According to LAK on r2SCAN geometries, an O atom (bonded to 2 In, 1 Ga and 1 Zn; 2.40 Å from the defect) at interstitial H (charge +1; as a hydroxyl; nearest metals In at 2.7 Å, Zn at 2.7 Å, Zn at 2.8 Å, In at 2.8 Å and In at 2.9 Å) in amorphous mixed oxide of indium, gallium and zinc in the atomic proportions 4:1:1 (remark: such values missed their lab check; a learned potential made the glass) has a ¹⁷O quadrupole coupling C_Q (eQV_zz/h) of -1.84 MHz.